Calculated properties

m-HfO₂, Al atom occupying a Hf lattice site adjacent to a N atom occupying an O lattice site, charge -1, spin 1/2, on the O site with 3 Hf at a mean 2.08 Å, about C1 symmetry, nucleus: O with 4 Hf at 2.12 to 2.27 Å, 3.03 Å from the atom with the most spin
functional: HSE
remark: this charge is never the stable one
atomic p spin population ρ_p (PAW sphere): 0.009 electrons